First-principles data

We ran r2SCAN on an O atom (bonded to 2 In and 1 Ga; 3.41 Å from the defect) at an O vacancy (charge +2; the missing O was bonded to 2 In and 1 Ga; nearest metals Ga at 2.0 Å, In at 2.4 Å, Zn at 2.8 Å, Ga at 2.8 Å and In at 2.8 Å) in amorphous InGaZnO4 of low density (4.75 g/cm³) (remark: not checked against measurements; a learned potential made the glass; includes a lasting rearrangement of the glass; without the cell's charged background, about 0.2 eV higher per unit of positive charge; with the core hole its sign may differ) and found that its initial-state contribution to the O 1s binding energy shift from the average over O atoms in the defect-free film is -0.20 eV and its initial-state O 1s core-level shift (CLS) from the same atom's binding energy in the pristine structure is 0.28 eV.